Computed values

the reaction 4/3 AlH3(N(CH3)3)(g) + MoBr4(g) → Mo(s) + 4/3 AlBr3(g) + 4/3 N(CH3)3(g) + 2 H2(g) by optB88-vdW//rev-vdW-DF2 (remark: this method missed its lab check, putting depositions too far uphill) -> electronic reaction energy -2.88 eV, reaction free energy with each gas at 1 bar (200 °C) -4.24 eV, reaction free energy with each gas at 1 bar (300 °C) -4.51 eV, reaction free energy with each gas at 1 bar (400 °C) -4.77 eV
alpha-aluminum(III) oxide (R-3c), C_Al-V_Al, charge +3, spin 5/2, about C1 symmetry, nucleus: Al with 6 O at 1.83 to 2.00 Å, 1.98 Å from the atom with the most spin by PBEsol on HSE06 geometries (remark: the isotropic part lacks core polarization) -> isotropic ²⁷Al hyperfine coupling a -7.03 MHz, axial ²⁷Al hyperfine coupling b (A∥ = a + 2b) 0.08 MHz
elemental silicon (Si), B_Si-Cᵢ, charge 0, C2v symmetry, atom: the defect's B, with 1 C and 2 Si as neighbours by r2SCAN -> on-site force constant (stiffest axis, with all other atoms held) 30.8 eV/Å², on-site force constant (middle axis, with all other atoms held) 15.1 eV/Å², on-site force constant (softest axis, with all other atoms held) 6.36 eV/Å²
amorphous phase of In-Ga-Zn-O with 1:4:1 cation stoichiometry, O atom (bonded to 1 In and 2 Ga; 3.58 Å from the defect) at interstitial H (charge +1; as a hydroxyl; nearest metals Ga at 2.4 Å, Ga at 2.5 Å, Ga at 2.6 Å, Ga at 2.6 Å and In at 2.7 Å) by LAK on r²SCAN geometries (remark: such values missed their lab check; a learned potential made the glass) -> quadrupole coupling C_Q of ¹⁷O 3.30 MHz